Sr2MgAl (space group R3m), using the Sr2MgZn cell parameters
functional: DFT (r2SCAN)
mean density of states in a window of roughly ±0.2 eV centred on EF: 0.929 states/eV per atom
mean Fermi speed: 3.603 10⁵ m/s
Drude plasma energy ħω_p averaged over directions: 3.416 eV
bare in-plane plasma frequency ωp,ab: 3.193 eV
ħω_p,c: 3.822 eV
direction-averaged ρλ: 18.96 10⁻¹⁶ Ω m²

CaLaPd2As2 (space group P-3m1)
functional: DFT (LDA)
E_f: -1.1 eV atom⁻¹

Cd3In3Bi3SeS2 (space group Cm)
functional: BEEF-vdW
V/N: 35 Å³ per atom

Ti2VSi2 (space group P4/mbm), -0.5% uniaxial strain along [110]
functional: DFT-PBEsol
mean density of states in a window of roughly ±0.2 eV centred on EF: 0.538 states/eV per atom
strain energy per atom: 0.299 meV atom⁻¹
longitudinal stress in uniaxial tension (+) or compression (−): -1.402 GPa

MgGeZn2SO3 (space group Pmm2)
functional: DFT-PBEsol
G_VRH: 15.73 GPa
E_VRH: 43.54 GPa
largest normal-mode wavenumber at the simulation cell's Brillouin-zone center: 619.7 cm^-1
Hill-averaged Poisson ratio: 0.384
vL (polycrystal): 4.640 km/s
vt (polycrystal): 2.016 km/s

ordered Ta5Mo0.5W0.5 (space group C2/m)
functional: PET-MAD-S 1.6 (machine-learned potential)
vt (polycrystal): 1.722 km/s
elastic Debye temperature θD: 221.4 K

Cu2IrZn (space group P4/mmm)
functional: hybrid DFT (HSE06)
E_f: -0.1 eV atom⁻¹

InGa3BP5 (space group R3m)
functional: optPBE-vdW
remark: doubtful: the gap is so narrow that the bands may be inverted
electron effective mass m*: 0.18 m0